With HSE06 on r2SCAN geometries, we obtain for a single interstitial Pb atom in a-Al2O3 (charge +3, Fermi level at mid-gap, mean over cells' lowest sites) (remark: not checked against measurements; a learned potential made the glass; charge or spin leaves the guest in some cells; the glass settled further in some cells) a solution energy referenced to the isolated Pb atom of 1.32 eV.
Calculations on tBuOH adsorbed on Ru(0001), with a full layer of H in fcc hollows (coverage 0.99 per nm², intact) with vdW-DF2 (remark: not checked against measurements) yield an adsorption energy (negative if bound) of -0.35 eV.
Calculations on H interstitial in amorphous InGaZnO4 (cooling rate 3 K/ps) (168-atom sample no. 7) with r2SCAN + transition-state theory (remark: a learned potential made the glass; the activation energy is too high, to judge by measurements) yield an activation energy for defect diffusion (charge +1, 100–400 °C) of 1.01 eV and a log10 of the pre-exponential factor of the diffusion coefficient in cm²/s, q = +1, from 100 to 400 °C of -1.1.
With CCSD(T)//ωB97X-D3(BJ), we obtain for the gas-phase reaction CH3CH2SH + SiH(NH2)3 → H2 + Si(NH2)3(SCH2CH3) (second reactant: a molecular model of a hydride on nitride; surface modeled: silicon nitride) (remark: not checked against measurements) a reaction enthalpy ΔHr (298 K) of -55.0 kJ/mol.